First-principles data

orthorhombic ScSi(001)/orthorhombic YAlO₃(001) by r2SCAN+rVV10 with HSE06 band edges (remark: this method failed a lab check: a barrier's change between two metals on one substrate) → electron barrier 2.86 eV, hole barrier 4.49 eV
Fm-3m NbN(100) on P-31m CdAs2O6(10-10) by r2SCAN+rVV10 with HSE06 band edges (remark: this method failed a lab check: a barrier's change between two metals on one substrate) → electron barrier 0.31 eV, hole barrier 3.91 eV
interface of Ti3SiC2(0001) on 4H-SiC(0001) by hybrid DFT (HSE06) (remark: the cell has a built-in field; an idealized interface; the same calculation in r2SCAN failed its lab check on Si and Ge) → electron barrier 1.17 eV, hole barrier 1.96 eV
P63/mmc Nb4AlC3(0001) on R-3c Al2O3(0001) by r2SCAN+rVV10 → shortest distance across 2.61 Å, interface dipole 1.12 eV
cubic Y₃Al₅O₁₂(110) on a cubic TiPtSn(110) substrate by r2SCAN+rVV10 with HSE06 band edges → valence offset (film less substrate) -3.87 eV, conduction offset (film less substrate) 1.17 eV
crystalline MoTaN2 on amorphous HfO2 with 7 O/nm² between them by r2SCAN with HSE06 band edges (remark: a learned potential made the glass; doubtful) → hole barrier 2.94 eV
CdS/Zn₀.₈₁₂₅Mg₀.₁₈₇₅S₀.₃₇₅Te₀.₆₂₅ interface, strained to InP (001) by HSE06 + spin-orbit coupling → electron barrier from the first layer into the second 1.048 eV, hole barrier from the first layer into the second -1.059 eV, computed first layer's gap 2.092 eV, computed second layer's gap 2.080 eV
Pbam Y4C5(110) on I4/mmm CaO2(001) by r2SCAN+rVV10 → shortest distance across 2.09 Å, interface dipole -0.72 eV
β-gallia-structured Ga₂O₃(100) covered by TiAl(101) by r2SCAN+rVV10 with HSE06 band edges → electron barrier 0.08 eV
hexagonal CdS(101̄0)/cubic PbSe(100) interface by r2SCAN+rVV10 → work of separation 0.48 J/m², shortest distance across 2.78 Å, interface dipole 0.64 eV
monoclinic ScAl₃N₄(010)/fcc Pt(111) interface by r2SCAN+rVV10 (remark: an idealized interface; this method failed its lab check) → inverse interface capacitance with frozen ions -1.1 m²/F, added equivalent oxide thickness with frozen ions -0.4 Å
body-centered tetragonal In(101)/cubic CeO₂(111) interface by r2SCAN+rVV10 → shortest distance across 2.24 Å, interface dipole -0.52 eV
C2/c YNbO4(22-1) on Pmn21 Cu2CdSiS4(010) by r2SCAN+rVV10 → work of separation 0.68 J/m², shortest distance across 2.03 Å, interface dipole -0.15 eV
C in place of Ge or Si at the interface of NiSi0.5Ge0.5(010) on Si0.5Ge0.5(001), 0.81×10¹⁴ per cm² by DFT (r2SCAN) (remark: another sort of site lies lower; an idealized interface; this method failed its lab check) → segregation energy (from the interior of Si0.5Ge0.5) -0.78 eV, segregation energy (from the interior of NiSi0.5Ge0.5) -1.68 eV, shift of the electron barrier (doped less clean) 0.00 eV
TaN-ended ε-TaN-structured TaN(112̄1) covered by Sb(0001) by r2SCAN+rVV10 → work of separation 1.38 J/m², work of adhesion (at most twice the metal's surface energy) 0.60 J/m², contact angle 0 degrees, spacing 2.39 Å
hexagonal Ti₂AlC(0001)/tetragonal Cu₂WS₄(001) interface by r2SCAN+rVV10 → shortest distance across 2.35 Å, interface dipole 0.13 eV
crystalline Mo₃ZrC₄/a-HfSiO₄ gate stack by DFT (r2SCAN) (remark: a learned potential made the glass) → work function of the parted electrode 3.737 eV, unrelaxed work of separation 1.029 J/m²
a-SiO₂/largely crystalline HfO₂ with a mixed HoO_x–WO_x layer (50% Ho, 50% W) by DFT (r2SCAN) (remark: a learned potential made the glass) → threshold shift -0.226 V, added thickness 3.403 Å, energy per cation from its crystalline oxide -0.124 eV
LaScO₃(001) covered by CuPd(110) by r2SCAN+rVV10 with HSE06 band edges → electron barrier 2.95 eV
rhombohedral Ni₃Se₂(101̄1)/cubic Ar(100) interface by r2SCAN+rVV10 (remark: this method failed a lab check: work of separation) → work of separation 0.14 J/m²
Ni on amorphous ZrO2 by DFT (r2SCAN) (remark: a learned potential made the glass) → work function of the parted electrode 4.381 eV, unrelaxed work of separation 1.944 J/m²
Si(100) contacted by Hf₅Si₃, with interfacial Ga by DFT (r2SCAN) → interface energy 0.88 J/m²
Pm-3m NbIr3(100) on I-4 Cu2ZnGeTe4(001) by r2SCAN+rVV10 → shortest distance across 2.49 Å, interface dipole 0.43 eV
B2 TiRe(100)/tetragonal MnGa(001) interface by r2SCAN+rVV10 → work of separation 4.50 J/m², shortest distance across 2.38 Å